Compound & Space group & Theory & Density of states within about 0.2 eV of the Fermi energy [states/eV per atom] & Orientationally averaged unscreened plasma frequency [eV] & Bare in-plane plasma frequency ω$_{p}$,ab [eV] & Drude plasma energy ħω_p along the c axis [eV] & ρ$_{0λ}$ averaged over transport directions [10⁻¹⁶ Ω m²] & in-plane ρ$_{0}$ × λ (⊥ c) [10⁻¹⁶ Ω m²] \\
\hline
Zn$_{4}$Si & I-42m, tetragonal & SOGGA & 0.306 & 7.111 & 7.184 & 6.962 & 10.68 & 10.61 \\